* VMo(101) slab (P4/nmm, no. 129), slab thickness = 10.9 Å: DFT-PBEsol calculated bandgap 0.00 eV
* Y6Cu4AgAu (I4/mmm, no. 139): DFT-PBEsol cell volume per atom 21.0 Å³ per atom